Computed values

According to r²SCAN on HSE06 geometries, the F_O–H_i pair in HfO2 (Pca21) (charge -1, spin 1/2, on the O site with 3 Hf at a mean 2.10 Å, about C1 symmetry, nucleus: O with 3 Hf at 2.07 to 2.15 Å, 2.07 Å from the atom with the most spin) (remark: this charge is never the stable one; the electron may be partly the host's own; in a test radical the isotropic part was over 25% off the all-electron value) has an isotropic hyperfine interaction with the oxygen-17 nucleus of -14.1 MHz and an anisotropic part b of the ¹⁷O hyperfine interaction (A∥ = a_iso + 2b) of -5.43 MHz.

At the r²SCAN on HSE06 geometries level, the Ga_Al–La_Al pair in sapphire (Al2O3) (charge +1, spin 1/2, about C1 symmetry, nucleus: O with 2 Al at 1.89 to 1.94 Å, 1 Ga at 1.94 Å, 1 O at 2.13 Å and 1 La at 2.22 Å, 2.13 Å from the atom with the most spin) (remark: in a test radical the isotropic part was over 25% off the all-electron value) shows an isotropic hyperfine interaction with the oxygen-17 nucleus of -74.3 MHz and an anisotropic part b of the ¹⁷O hyperfine interaction (A∥ = a_iso + 2b) of -52.5 MHz.